DFT results

compound, case, functional, remark, "per-solute average segregation energy vs. the ground-state site in bulk Mo, negative if bound [eV]"
S-doped bcc Mo Σ75 (3 -4 0)/(2 -11 10) 52.2° asymmetric GB, "lowest arrangement found, 1.34 solute atoms per nm²", DFT-PBEsol, not checked against measurements, -2.75